Simulation summary

| Crystal | System | Method | Remark | min. d(W–Ti), adsorbate W to surface Ti [angstrom] |
|---|---|---|---|---|
| WCl5 adsorbed on bare Ti(0001) | coverage 0.84 per nm², intact | rev-vdW-DF2 | the program warned about an electronic state; at best metastable, as a reacted form is lower in r2SCAN+rVV10 | 2.54 |
| WCl₅/TiN(111) (Ti-terminated, clean) | coverage 1.08 per nm², intact | rev-vdW-DF2 | at best metastable, as a reacted form is lower in r2SCAN+rVV10 | 2.55 |